Simulation summary

We ran r2SCAN molecular dynamics on the Ge PKA in Ge in Fd-3m, No. 227 (primary knock-on atom with 4 bonds to Ge, given 14.3 eV of kinetic energy along [-1 -0.32 -0.49], 54° from head-on with a bonded neighbor, aimed 0.6 Å wide of the Ge atom 4.7 Å ahead, one 144-atom simulation at 0 K) and found that its number of surviving Ge vacancies is 1, its residual misplaced atom count (interstitial, shifted or anti-site) is 1, its number of same-species replacements is 0.00 and its final PKA displacement is 4.8 Å.
We ran r2SCAN molecular dynamics on a recoiling Si atom in SiGe in F-43m (bonded to 4 Ge, 144-atom cell at 0 K, kicked about 3° off [-1-1-1], 68° from pointing at a bonded neighbour, on a line that passes 2.1 Å from the Ge atom 4.1 Å ahead, one trajectory after a recoil of 9.95 eV) and found that its number of surviving Ge vacancies is 0.00, its number of surviving Si vacancies is 1, its residual misplaced atom count (interstitial, shifted or anti-site) is 1, its number of same-species replacements is 0.00 and its final PKA displacement is 4.7 Å.